When a surface Hf atom (bonded to 5 O, and to F of the adsorbate; 1.0 Å below the adsorbate-free surface's top heavy atom) beside the adsorbed product of the step WF5* → WF4* + F* (earlier: WF6 dissociates at its bond to F) on clean monoclinic HfO$_{2}$($\bar{1}$11) slab (areal coverage of 0.76 per square nanometer) is calculated with r2SCAN ΔSCF on r2SCAN+rVV10 geometries (remark: its lab check passed, but had no case like this; the product may have lower forms; less sure for a transition metal in a compound), the binding energy offset of the hafnium 4f7/2 photoemission peak from the substrate's own peak is 0.45 eV, the initial-state part of BE(Hf 4f7/2) − BE(substrate Hf 4f7/2) is 0.28 eV and the core-hole screening contribution to the Hf 4f7/2 BE shift relative to the substrate signal is 0.17 eV.